Relaxed structures from a DFT study of Te on Sb's site at the Sb core of the 30° Shockley partial in GaSb (F-43m)

They can include metastable forms and reference structures, such as a clean host or a free molecule. Learned potentials proposed many of the starting structures, and made any amorphous part.

The defect in the dipole's cell (Ga288Sb287Te, charge -1), relaxed in r2SCAN:
576
Lattice="23.1983 -21.2788 1.0439 21.9976 21.2788 -0.9209 0 0 17.3492" pbc="T T T"
Sb 13.519 10.176 -0.388
Ga 31.082 11.095 -0.317
Sb 18.604 6.635 -0.198
Sb 26.134 6.63 -0.164
Ga 21.114 7.511 -0.163
Ga 28.628 7.517 -0.223
Sb 21.09 10.168 -0.176
Sb 28.6 10.171 -0.227
Ga 16.044 11.052 -0.249
Ga 23.597 11.051 -0.171
Sb 16.071 13.717 -0.219
Ga 26.105 14.6 -0.165
Sb 23.71 3.087 -0.079
Ga 18.664 3.979 -0.127
Ga 26.202 3.976 -0.107
Sb 23.603 13.708 -0.132
Ga 18.594 14.595 -0.143
Sb 18.658 17.252 -0.054
Sb 26.143 17.253 -0.083
Ga 16.362 0.438 0.039
Ga 21.181 18.152 -0.023
Ga 23.828 0.433 0.051
Sb 13.896 -0.464 0.17
Ga 14.013 -3.117 0.283
Ga 29.065 -3.097 0.263
Sb 31.693 -7.508 0.434
Sb 34.226 -3.879 0.433
Ga 11.586 -6.69 0.469
Ga 34.21 -6.566 0.535
Sb 11.564 -4.057 0.518
Sb 9.085 -7.549 0.641
Ga 6.639 -3.117 0.792
Ga 36.772 -3.037 0.93
Sb 6.767 -0.459 1.023
Ga 4.304 0.451 1.018
Sb 44.583 -0.46 1.192
Ga 42.112 0.446 1.252
Sb 4.584 3.103 1.307
Sb 36.931 -0.391 1.407
Ga 7.148 3.943 1.394
Sb 7.194 6.618 1.484
Ga 37.317 4.057 1.622
Sb 37.356 6.696 1.656
Ga 9.725 7.487 1.692
Sb 34.831 3.223 1.824
Ga 32.362 7.577 1.795
Sb 32.342 10.218 1.822
Ga 12.257 11.093 1.753
Sb 10.196 -0.605 1.888
Sb 12.352 3.013 1.856
Sb 14.809 6.628 1.865
Sb 29.889 6.643 1.935
Sb 17.312 10.174 1.934
Ga 14.846 3.964 1.954
Ga 29.948 3.986 2.003
Sb 22.374 6.624 2.014
Ga 17.325 7.513 1.956
Ga 24.876 7.507 2.005
Sb 24.846 10.161 1.994
Ga 27.344 11.047 1.951
Ga 19.828 11.053 1.989
Sb 19.845 13.712 2.028
Sb 27.338 13.697 1.987
Ga 22.357 14.6 2.047
Sb 32.519 -0.436 2.129
Sb 19.937 3.09 2.065
Sb 27.464 3.091 2.064
Ga 22.439 3.97 2.076
Sb 22.411 17.257 2.136
Ga 24.922 18.159 2.113
Sb 25.132 -0.455 2.208
Ga 20.066 0.439 2.227
Ga 27.622 0.436 2.166
Sb 17.572 -0.446 2.259
Ga 12.553 0.375 2.318
Sb 20.263 -18.167 2.383
Ga 22.769 -17.269 2.352
Sb 22.836 -14.613 2.431
Ga 25.348 -13.728 2.445
Ga 22.831 -6.641 2.438
Sb 22.77 -3.987 2.366
Ga 17.735 -3.097 2.385
Ga 25.272 -3.107 2.372
Ga 17.85 -13.706 2.492
Sb 17.854 -11.056 2.516
Sb 25.372 -11.07 2.474
Ga 20.353 -10.175 2.471
Ga 27.889 -10.194 2.522
Sb 20.33 -7.523 2.451
Sb 27.88 -7.533 2.493
Ga 15.304 -6.642 2.524
Sb 15.252 -3.99 2.467
Sb 30.353 -3.982 2.475
Ga 32.862 -3.054 2.528
Ga 12.84 -10.176 2.641
Ga 30.394 -6.643 2.575
Sb 32.944 -11.107 2.686
Sb 12.812 -7.526 2.653
Sb 35.477 -7.504 2.739
Ga 10.305 -3.08 2.685
Ga 34.807 0.709 2.658
Ga 7.832 -6.695 2.836
Sb 7.858 -4.061 2.91
Ga 38.01 -6.655 2.982
Sb 38.064 -3.993 3.071
Ga 40.613 -3.129 3.168
Sb 3.082 -0.451 3.199
Ga 8.2 0.414 3.212
Ga 0.601 0.45 3.277
Sb 40.882 -0.474 3.404
Ga 38.417 0.393 3.505
Sb 8.417 3.065 3.587
Sb 38.539 3.084 3.731
Ga 36.109 7.577 3.836
Ga 10.981 3.884 3.928
Sb 10.996 6.574 3.9
Ga 33.626 4.177 3.983
Sb 33.59 6.785 3.976
Ga 13.514 7.5 4.006
Sb 13.519 10.18 3.952
Ga 31.096 11.061 4.022
Sb 18.598 6.627 4.141
Ga 28.635 7.522 4.11
Sb 28.6 10.172 4.109
Ga 16.041 11.061 4.09
Sb 16.062 13.728 4.123
Sb 16.147 3.082 4.16
Sb 31.21 3.095 4.155
Ga 18.658 3.97 4.214
Ga 26.203 3.971 4.227
Sb 26.142 6.626 4.169
Ga 21.108 7.507 4.175
Sb 21.087 10.164 4.16
Ga 23.594 11.05 4.167
Sb 23.604 13.706 4.204
Ga 18.587 14.598 4.201
Ga 26.107 14.597 4.174
Ga 31.277 0.412 4.307
Sb 23.712 3.086 4.253
Sb 18.642 17.256 4.297
Sb 26.15 17.254 4.258
Ga 21.163 18.153 4.318
Sb 28.809 -0.456 4.387
Sb 21.38 -0.45 4.381
Ga 16.281 0.433 4.423
Ga 23.868 0.434 4.364
Sb 24.007 -18.164 4.512
Ga 26.533 -17.271 4.526
Sb 19.013 -3.989 4.548
Ga 21.504 -3.102 4.521
Sb 13.787 -0.476 4.539
Ga 19.022 -17.273 4.57
Sb 19.086 -14.615 4.641
Sb 26.602 -14.612 4.615
Ga 21.587 -13.726 4.607
Sb 21.603 -11.069 4.635
Ga 24.109 -10.186 4.637
Sb 24.092 -7.53 4.615
Ga 26.602 -6.654 4.645
Ga 19.072 -6.641 4.617
Sb 26.546 -3.999 4.563
Ga 13.997 -3.12 4.647
Ga 29.051 -3.101 4.606
Ga 29.131 -13.741 4.682
Sb 29.161 -11.072 4.704
Ga 16.603 -10.174 4.692
Sb 16.578 -7.527 4.675
Sb 14.112 -11.065 4.775
Ga 31.685 -10.185 4.826
Sb 31.698 -7.506 4.769
Ga 11.55 -6.636 4.84
Sb 34.245 -3.881 4.767
Ga 34.218 -6.568 4.868
Sb 11.512 -3.977 4.861
Sb 9.078 -7.573 4.981
Ga 6.659 -3.142 5.116
Ga 36.814 -3.081 5.245
Ga 34.893 0.704 5.171
Sb 6.845 -0.477 5.303
Ga 4.373 0.456 5.368
Sb 44.519 -0.457 5.548
Ga 42.039 0.447 5.63
Sb 4.59 3.114 5.646
Sb 37.174 -0.461 5.689
Ga 7.134 3.995 5.725
Sb 7.188 6.654 5.824
Ga 37.343 4.063 5.911
Sb 37.364 6.7 5.978
Ga 9.725 7.499 6.028
Sb 34.873 3.202 6.072
Ga 12.256 11.098 6.091
Sb 12.313 3.017 6.188
Sb 14.797 6.613 6.205
Ga 32.355 7.578 6.182
Sb 32.342 10.213 6.185
Ga 14.838 3.943 6.291
Ga 29.938 3.986 6.302
Sb 22.378 6.625 6.349
Sb 29.882 6.641 6.274
Ga 17.318 7.503 6.293
Ga 24.879 7.504 6.337
Sb 17.308 10.165 6.268
Sb 24.844 10.157 6.33
Ga 19.825 11.044 6.326
Ga 27.342 11.037 6.291
Sb 27.329 13.686 6.33
Sb 32.744 -0.377 6.41
Sb 19.949 3.09 6.398
Sb 27.457 3.088 6.403
Ga 22.448 3.971 6.412
Sb 19.844 13.703 6.362
Ga 22.354 14.594 6.381
Ga 24.912 18.156 6.443
Sb 17.648 -0.458 6.548
Ga 20.125 0.439 6.534
Ga 27.574 0.434 6.544
Sb 22.406 17.251 6.466
Sb 25.098 -0.46 6.566
Sb 20.249 -18.166 6.725
Ga 22.76 -17.268 6.692
Sb 22.769 -3.991 6.703
Ga 17.758 -3.11 6.712
Ga 25.269 -3.111 6.71
Sb 22.831 -14.611 6.769
Ga 17.857 -13.705 6.821
Ga 25.344 -13.723 6.782
Sb 17.857 -11.057 6.85
Sb 25.373 -11.064 6.81
Ga 20.355 -10.177 6.807
Sb 20.329 -7.525 6.788
Sb 27.889 -7.523 6.829
Ga 22.83 -6.644 6.776
Sb 15.281 -4.016 6.789
Sb 30.376 -3.959 6.807
Ga 32.89 -3.014 6.85
Ga 12.556 0.405 6.754
Ga 27.892 -10.187 6.861
Sb 12.842 -7.585 6.944
Ga 15.324 -6.666 6.853
Ga 30.407 -6.626 6.908
Sb 32.944 -11.099 7.025
Ga 12.853 -10.222 6.956
Sb 35.472 -7.5 7.082
Ga 10.311 -3.253 7.138
Ga 7.824 -6.719 7.174
Ga 38.002 -6.649 7.333
Sb 7.82 -4.083 7.267
Sb 38.043 -3.985 7.438
Ga 40.587 -3.114 7.518
Sb 3.072 -0.452 7.502
Ga 7.924 0.467 7.55
Ga 0.607 0.456 7.579
Sb 10.285 -0.669 7.785
Sb 40.761 -0.449 7.791
Ga 38.276 0.487 7.938
Sb 8.388 3.084 7.911
Sb 38.508 3.147 8.082
Sb 10.985 6.575 8.239
Ga 36.115 7.554 8.172
Ga 10.976 3.886 8.277
Ga 33.64 4.009 8.296
Sb 33.627 6.665 8.303
Ga 13.509 7.497 8.343
Sb 13.516 10.176 8.287
Sb 28.595 10.157 8.448
Ga 16.042 11.051 8.426
Ga 31.079 11.069 8.362
Sb 16.171 3.083 8.492
Sb 31.174 3.12 8.482
Ga 18.673 3.98 8.545
Sb 18.606 6.635 8.476
Sb 26.132 6.625 8.509
Ga 21.116 7.511 8.511
Ga 28.627 7.506 8.452
Sb 21.088 10.166 8.498
Ga 23.594 11.047 8.504
Sb 16.068 13.716 8.456
Sb 23.595 13.703 8.544
Ga 18.591 14.594 8.531
Ga 26.096 14.591 8.513
Ga 31.401 0.477 8.553
Sb 23.712 3.084 8.593
Ga 26.204 3.972 8.567
Sb 26.121 17.245 8.596
Sb 18.651 17.252 8.621
Sb 21.362 -0.454 8.731
Sb 28.908 -0.448 8.687
Ga 16.459 0.443 8.719
Ga 23.843 0.431 8.718
Ga 21.171 18.152 8.651
Sb 24.005 -18.161 8.846
Sb 14.015 -0.488 8.81
Ga 19.018 -17.267 8.915
Ga 26.528 -17.264 8.861
Ga 21.583 -13.724 8.947
Sb 19.016 -3.995 8.887
Sb 26.554 -3.99 8.899
Ga 21.505 -3.106 8.861
Ga 29.064 -3.098 8.937
Sb 19.079 -14.609 8.982
Sb 26.6 -14.607 8.95
Ga 29.127 -13.734 9.029
Sb 21.604 -11.066 8.974
Sb 29.158 -11.068 9.048
Ga 16.6 -10.192 9.031
Ga 24.111 -10.183 8.976
Sb 16.579 -7.542 9.016
Sb 24.097 -7.526 8.952
Ga 19.071 -6.648 8.956
Ga 26.609 -6.648 8.982
Ga 14.04 -3.151 8.966
Sb 14.106 -11.082 9.115
Sb 31.692 -7.504 9.11
Sb 34.226 -3.876 9.108
Ga 31.683 -10.182 9.166
Ga 11.614 -6.828 9.161
Ga 34.21 -6.563 9.21
Sb 11.629 -4.216 9.175
Sb 9.082 -7.579 9.317
Ga 6.612 -3.131 9.456
Ga 36.773 -3.035 9.604
Sb 6.641 -0.457 9.651
Ga 4.206 0.477 9.731
Sb 44.565 -0.459 9.861
Ga 42.098 0.448 9.923
Sb 4.566 3.119 9.99
Sb 36.933 -0.389 10.08
Ga 7.128 3.975 10.078
Sb 7.182 6.64 10.169
Ga 37.317 4.058 10.297
Sb 37.355 6.696 10.333
Ga 9.719 7.493 10.372
Ga 12.256 11.094 10.428
Sb 12.364 3.037 10.507
Sb 34.831 3.222 10.5
Sb 14.813 6.63 10.537
Ga 32.362 7.565 10.472
Sb 32.345 10.202 10.499
Ga 14.871 3.968 10.622
Sb 29.888 6.635 10.611
Ga 17.33 7.515 10.63
Sb 17.312 10.174 10.608
Ga 27.345 11.042 10.625
Sb 10.363 -0.683 10.728
Sb 19.949 3.091 10.737
Sb 27.463 3.088 10.739
Ga 22.448 3.973 10.749
Ga 29.947 3.98 10.679
Sb 22.379 6.626 10.688
Ga 24.879 7.507 10.679
Sb 24.846 10.16 10.669
Ga 19.828 11.052 10.664
Sb 19.84 13.71 10.703
Sb 27.338 13.691 10.661
Ga 22.35 14.596 10.723
Sb 32.517 -0.435 10.805
Ga 27.621 0.434 10.842
Sb 22.395 17.252 10.811
Ga 24.9 18.152 10.789
Sb 17.656 -0.457 10.922
Sb 25.131 -0.456 10.885
Ga 12.741 0.427 10.926
Ga 20.128 0.442 10.897
Ga 22.763 -17.265 11.029
Sb 22.773 -3.988 11.042
Ga 25.274 -3.108 11.048
Sb 20.257 -18.165 11.059
Sb 22.832 -14.61 11.107
Ga 25.344 -13.725 11.122
Ga 20.354 -10.178 11.146
Sb 20.332 -7.525 11.127
Ga 22.833 -6.643 11.113
Sb 15.293 -4.02 11.132
Ga 17.77 -3.111 11.054
Ga 17.85 -13.708 11.168
Sb 17.855 -11.06 11.193
Sb 25.369 -11.067 11.15
Ga 27.886 -10.192 11.205
Sb 27.878 -7.531 11.172
Ga 15.33 -6.671 11.194
Sb 30.351 -3.98 11.151
Ga 32.861 -3.053 11.204
Ga 12.863 -10.247 11.316
Sb 12.86 -7.617 11.328
Ga 30.393 -6.641 11.252
Ga 10.352 -3.281 11.292
Ga 34.807 0.709 11.334
Sb 32.942 -11.103 11.363
Sb 35.476 -7.503 11.414
Ga 7.833 -6.705 11.506
Sb 7.846 -4.064 11.573
Ga 38.008 -6.655 11.657
Sb 38.062 -3.993 11.746
Ga 8.083 0.419 11.734
Ga 40.61 -3.128 11.845
Sb 3.013 -0.457 11.888
Ga 0.549 0.455 11.958
Sb 40.879 -0.473 12.08
Ga 38.415 0.394 12.182
Sb 8.438 3.043 12.229
Sb 38.536 3.086 12.409
Ga 36.113 7.567 12.523
Ga 11.006 3.87 12.605
Sb 10.997 6.564 12.571
Sb 13.517 10.176 12.625
Ga 33.626 4.175 12.66
Sb 33.591 6.783 12.654
Ga 13.515 7.496 12.679
Ga 31.096 11.06 12.694
Sb 16.166 3.087 12.831
Sb 31.209 3.094 12.832
Sb 18.605 6.632 12.814
Sb 26.143 6.626 12.845
Ga 21.115 7.511 12.849
Ga 28.636 7.52 12.786
Sb 21.09 10.167 12.835
Sb 28.601 10.17 12.783
Ga 16.04 11.059 12.765
Ga 23.597 11.051 12.841
Sb 16.059 13.726 12.798
Ga 26.108 14.596 12.846
Sb 23.713 3.087 12.93
Ga 18.672 3.977 12.885
Ga 26.204 3.971 12.903
Sb 23.605 13.707 12.878
Ga 18.584 14.596 12.877
Sb 26.149 17.252 12.923
Ga 23.875 0.435 13.048
Ga 31.275 0.412 12.985
Sb 18.638 17.254 12.973
Ga 21.158 18.152 12.998
Sb 13.909 -0.481 13.142
Sb 28.806 -0.455 13.066
Sb 21.389 -0.449 13.073
Ga 16.376 0.44 13.057
Sb 23.995 -18.162 13.191
Ga 19.019 -17.271 13.248
Ga 26.522 -17.263 13.211
Sb 19.021 -3.99 13.231
Sb 26.544 -3.997 13.242
Ga 21.511 -3.102 13.2
Sb 19.083 -14.614 13.32
Sb 26.596 -14.607 13.294
Ga 21.584 -13.725 13.285
Sb 21.6 -11.067 13.314
Ga 24.107 -10.185 13.315
Sb 24.09 -7.529 13.294
Ga 26.6 -6.652 13.324
Ga 19.078 -6.643 13.297
Ga 14.032 -3.137 13.29
Ga 29.049 -3.1 13.283
Ga 29.127 -13.745 13.376
Sb 29.16 -11.075 13.387
Ga 16.606 -10.179 13.372
Sb 16.585 -7.531 13.36
Sb 31.697 -7.507 13.445
Sb 34.244 -3.882 13.442
Sb 14.119 -11.078 13.473
Ga 31.684 -10.186 13.505
Ga 11.587 -6.721 13.482
Ga 34.217 -6.568 13.544
Sb 11.576 -4.081 13.477
Sb 9.086 -7.574 13.65
Ga 6.65 -3.122 13.775
Ga 34.894 0.702 13.847
Ga 36.813 -3.081 13.921
Sb 6.811 -0.459 13.926
Ga 4.337 0.456 14.02
Sb 44.503 -0.459 14.238
Ga 42.027 0.447 14.313
Sb 4.591 3.107 14.319
Sb 37.175 -0.462 14.366
Ga 7.159 3.932 14.41
Sb 7.198 6.61 14.499
Ga 37.343 4.063 14.593
Sb 34.873 3.201 14.749
Sb 37.364 6.7 14.667
Ga 9.727 7.483 14.705
Ga 12.255 11.093 14.766
Sb 12.343 3.019 14.858
Sb 14.805 6.618 14.876
Ga 32.355 7.584 14.857
Sb 17.311 10.168 14.943
Sb 32.342 10.22 14.861
Te 10.26 -0.656 15.024
Ga 14.856 3.952 14.965
Ga 29.938 3.989 14.978
Sb 22.381 6.628 15.024
Sb 29.883 6.645 14.951
Ga 17.324 7.507 14.966
Ga 24.882 7.511 15.012
Sb 24.85 10.165 15.005
Ga 19.828 11.047 15
Ga 27.35 11.051 14.964
Sb 19.847 13.705 15.037
Sb 27.344 13.703 15
Sb 32.744 -0.378 15.086
Sb 19.948 3.093 15.076
Sb 27.457 3.09 15.08
Ga 22.448 3.974 15.088
Ga 22.358 14.595 15.056
Sb 22.413 17.251 15.14
Ga 24.922 18.154 15.116
Sb 17.633 -0.45 15.242
Ga 20.114 0.443 15.22
Ga 27.573 0.436 15.224
Sb 25.096 -0.457 15.251
Ga 12.671 0.402 15.317
Sb 20.246 -18.166 15.402
Ga 22.756 -17.267 15.372
Sb 22.829 -14.61 15.447
Sb 22.766 -3.988 15.386
Ga 17.755 -3.103 15.388
Ga 25.267 -3.109 15.389
Ga 17.856 -13.702 15.502
Ga 25.342 -13.722 15.463
Sb 17.855 -11.054 15.534
Sb 25.372 -11.063 15.487
Ga 20.353 -10.174 15.487
Ga 27.891 -10.186 15.541
Sb 20.327 -7.522 15.472
Sb 27.889 -7.523 15.506
Ga 15.32 -6.653 15.529
Ga 22.828 -6.642 15.455
Sb 15.274 -4.001 15.469
Sb 30.376 -3.959 15.482
Ga 32.889 -3.015 15.526
Ga 12.852 -10.207 15.646
Sb 12.838 -7.567 15.644
Ga 30.407 -6.626 15.584
Sb 32.944 -11.111 15.699
Ga 10.343 -3.236 15.687
Sb 35.471 -7.504 15.756
Ga 7.84 -6.686 15.841
Sb 7.838 -4.039 15.922
Ga 38.001 -6.651 16.009
Sb 38.043 -3.987 16.114
Ga 40.587 -3.116 16.195
Sb 3.085 -0.457 16.175
Ga 8.063 0.392 16.204
Ga 0.618 0.453 16.256
Sb 40.761 -0.452 16.475
Ga 38.276 0.484 16.618
Sb 8.453 3.03 16.59
Sb 38.509 3.143 16.76
Sb 10.997 6.565 16.911
Ga 36.11 7.57 16.856
Ga 11.015 3.873 16.969
Ga 33.64 4.013 16.971
Sb 33.626 6.671 16.978
Ga 13.514 7.497 17.018
Ga 31.403 0.479 17.228
Sb 16.159 3.087 17.173
Sb 31.175 3.123 17.157
Sb 21.34 -0.449 17.421
Sb 28.911 -0.446 17.362
Sb 24.013 -18.163 17.519
Ga 26.538 -17.269 17.539
Ga 21.493 -3.102 17.54
Ga 19.018 -17.268 17.592
Sb 26.605 -14.612 17.624
Ga 21.583 -13.724 17.624
Sb 24.098 -7.525 17.628
Ga 19.06 -6.639 17.636
Sb 18.999 -3.985 17.572
Sb 26.555 -3.988 17.575
Sb 19.08 -14.61 17.659
Ga 29.137 -13.751 17.699
Sb 21.604 -11.067 17.65
Sb 29.163 -11.08 17.718
Ga 16.594 -10.177 17.71
Ga 24.111 -10.182 17.652
Sb 16.565 -7.525 17.7
Ga 26.609 -6.646 17.657
Sb 14.097 -11.06 17.808
Ga 31.684 -10.188 17.838
